Simulation summary

Crystal & Space group & System & Theory & Principal component of A(¹⁴N) with the smallest absolute value [MHz] & Intermediate-magnitude principal value of the ¹⁴N hyperfine tensor [MHz] & ¹⁴N HFC tensor principal value of greatest magnitude [MHz] & Core contribution to A_iso(¹⁴N) [MHz] \\
\hline
wurtzite AlN & P63mc & Ge on Al's site next to interstitial N, charge +1, spin 1/2, about Cs symmetry, nucleus: N with 4 Al at 1.85 to 1.91 Å, 3.64 Å from the atom with the most spin, mean of 2 alike & HSE06 hybrid DFT & 2.42 & 2.45 & 6.90 & -1.30 \\